First-principles data

We ran PET-OMat-S (machine-learned potential) on YCuAs (space group P$\bar{6}$m2) and found that its formation energy from the elements is -0.90 eV/atom.
We ran DFT (PBEsol) on TiCu2Al2 (space group I4/mmm) and found that its electronic density of states near the Fermi level (within about 0.2 eV) is 0.423 states/eV per atom, its spin polarization P close to the Fermi level is 12.81 % and its highest spin moment of any atom is 0.612 μB.
When Sc$_{2}$YN$_{3}$ (space group Immm) is calculated with M11-L, the theoretical bandgap energy is 0.66 eV.
When Sn$_{5}$Si$_{2}$C (space group P3m1) (at 4 GPa) is calculated with r2SCAN meta-GGA, the mean atomic volume is 24.7 Å³/atom.
When Nb$_{2}$FePtSn$_{2}$ (space group I$\bar{4}$2d) (-3% equibiaxial strain in (100)) is calculated with r2SCAN meta-GGA, the E$_{strained}$ − E$_{unstrained}$ is 32.38 meV/atom and the average in-plane stress (tensile positive) is -9.386 GPa.
When La2GaSn (space group Amm2) is calculated with SevenNet-l3i5 (machine-learned potential), the lowest zone-centre optic mode frequency (negative when imaginary) is 49.78 cm-1.
When AlZn$_{3}$ (space group R$\bar{3}$m) (+1.5% equibiaxial strain in (0001)) is calculated with HSE06 hybrid DFT (remark: doubtful: differences from other cells or methods may come from unequal k-meshes, smearings or other settings; without LO-TO splitting), the ω$_{max}$(Γ) is 280 cm-1.
When Bi2WO6 (space group Aea2) (at 8 GPa) is calculated with r2SCAN meta-GGA, the volume change is -8.291 %.
When ZrRuPdGa (space group F$\bar{4}$3m) is calculated with HSE06 hybrid DFT, the formation energy from the elements is -0.77 eV/atom.
When La2NiZn (space group Amm2) (at 4.5 GPa) is calculated with HSE06 hybrid DFT, the electronic density of states near the Fermi level (within about 0.2 eV) is 0.735 states/eV per atom and the avg. Fermi velocity v$_{F}$ is 2.595 10⁵ m/s.
We ran rev-vdW-DF2 on silicon phosphide (space group P$\bar{3}$m1) (under biaxial strain of +1% in the (0001) plane, other dimensions fixed) and found that its E$_{strained}$ − E$_{unstrained}$ is 2.470 meV/atom and its average in-plane stress (tensile positive) is 1.964 GPa.
We ran r2SCAN meta-GGA on Ag2ZnSiO4 (space group Pc) (+3% biaxial strain in the (001) plane) and found that its theoretical bandgap energy is 1.04 eV.
When BaBeAsH (space group P3m1) is calculated with DFT (PBEsol), the mean atomic volume is 17.7 Å³/atom.
We ran r2SCAN meta-GGA on MgZn4Se5 (space group I-4m2) and found that its mean atomic volume is 23.4 Å³/atom.
We ran HSE06 hybrid DFT on Sc4In3N7 (space group R-3m) and found that its conduction-band effective mass is 0.43 m_0.
We ran optB88-vdW on RbAg$_{2}$AuS$_{2}$ (space group C2/m) (+0.8% equibiaxial strain in (010)) (remark: doubtful: it relaxed to a cell whose proportions differ from the given one's by over 8%) and found that its E$_{strained}$ − E$_{unstrained}$ is 0.239 meV/atom and its average in-plane stress (tensile positive) is 0.185 GPa.